DFT results

Compound  Symmetry  Theory  E$_{f}$ [eV per atom]
PaOAt3  C2/m  r2SCAN+rVV10  -1.69
Pd2AgBi  P4/mmm  DFT-r2SCAN  -0.14
GaPtRhZr  I$\bar{4}$m2, no. 119  DFT-r2SCAN  -0.96
Al$_{9}$Fe$_{3}$Y$_{2}$  C2/c, no. 15  DFT-r2SCAN  -0.36